Computed values

formula	space group	case	method	result
ordered AlTe0.5Se0.5	R3m, #160	-	DFT (LDA)	volume 26.9 Å³/atom
ordered AlSe0.5S0.5	-	nanosheet, under an in-plane biaxial strain of +1%	DFT-PBE	mean electron mass 0.51 m_e